Simulation summary

1. orthorhombic Ti$_{8}$MnAl$_{2}$ (Immm): r2SCAN meta-GGA EFG tensor eigenvalue V$_{zz}$ for Mn 5.95 ×10²¹ V/m², quadrupole asymmetry parameter for manganese 0.71, magnitude of the Mn quadrupole coupling constant 47.5 MHz, highest Mn NQR frequency 13.2 MHz, EFG tensor eigenvalue V$_{zz}$ for Al 0.82 ×10²¹ V/m², quadrupole asymmetry parameter for aluminum 0.72
2. rhombohedral Tl$_{2}$InCrCl$_{6}$ (R-3): r2SCAN+U+rVV10 EFG tensor eigenvalue V$_{zz}$ for Tl 1.00 ×10²¹ V/m², quadrupole asymmetry parameter for thallium 0.02, EFG tensor eigenvalue V$_{zz}$ for In 3.10 ×10²¹ V/m², quadrupole asymmetry parameter for indium 0.01, magnitude of the In quadrupole coupling constant 57.8 MHz, highest In NQR frequency 9.63 MHz
3. orthorhombic BiSc$_{6}$Se$_{4}$ (Cmcm): r2SCAN meta-GGA EFG tensor eigenvalue V$_{zz}$ for Bi -22.4 ×10²¹ V/m², quadrupole asymmetry parameter for bismuth 0.90, magnitude of the Bi quadrupole coupling constant 229 MHz, highest Bi NQR frequency 35.5 MHz
4. monoclinic PtAuSb (C2/m): r2SCAN meta-GGA EFG tensor eigenvalue V$_{zz}$ for Sb -2.99 ×10²¹ V/m², quadrupole asymmetry parameter for antimony 0.93, magnitude of the Sb quadrupole coupling constant 39.3 MHz, highest Sb NQR frequency 10.5 MHz
5. tetragonal Mg$_{4}$InSn$_{5}$ (P4/mmm): r2SCAN meta-GGA EFG tensor eigenvalue V$_{zz}$ for In 2.50 ×10²¹ V/m², quadrupole asymmetry parameter for indium 0.00, magnitude of the In quadrupole coupling constant 46.8 MHz, highest In NQR frequency 7.79 MHz
6. Nd3SbO7 (Cmcm): r2SCAN meta-GGA EFG tensor eigenvalue V$_{zz}$ for Sb 14.3 ×10²¹ V/m², quadrupole asymmetry parameter for antimony 0.29, magnitude of the Sb quadrupole coupling constant 188 MHz, highest Sb NQR frequency 55.6 MHz
7. hexagonal Zr$_{2}$PN (P6$_{3}$/mmc): r2SCAN meta-GGA EFG tensor eigenvalue V$_{zz}$ for Zr -1.10 ×10²¹ V/m², quadrupole asymmetry parameter for zirconium 0.00, magnitude of the Zr quadrupole coupling constant 4.67 MHz, highest Zr NQR frequency 1.40 MHz, EFG tensor eigenvalue V$_{zz}$ for P -0.35 ×10²¹ V/m², quadrupole asymmetry parameter for phosphorus 0.00
8. Cs4I3Cl (Cmmm): r2SCAN+rVV10 EFG tensor eigenvalue V$_{zz}$ for Cl 0.36 ×10²¹ V/m², quadrupole asymmetry parameter for chlorine 0.69, magnitude of the Cl quadrupole coupling constant 0.713 MHz, highest Cl NQR frequency 0.383 MHz